r²SCAN gives cubic BN (F-43m) with O on 1.56% of the N sites (1.3×10²¹ cm⁻³) (periodic array of neutral dopants, at the undoped r2SCAN lattice, no spin-orbit coupling) (remark: not checked against measurements) a spectral weight of the unfolded band at the Fermi surface of 66 %, an oxygen admixture in the band at the Fermi energy of 6.4 % and a contribution of the replaced host atom to the band at the Fermi surface before doping of 0.6 %. LAK on r2SCAN geometries predicts that hexagonal ZnO (P63mc) with Bi substituting for 6.25% of the Zn atoms (2.6×10²¹ cm⁻³) (periodically doped with neutral impurities, r2SCAN cell parameters from before doping, excluding SOC) (remark: not checked against measurements) has a spectral weight of the unfolded band at the Fermi surface of 53 %, a bismuth admixture in the band at the Fermi energy of 17 % and a contribution of the replaced host atom to the band at the Fermi surface before doping of 2.7 %.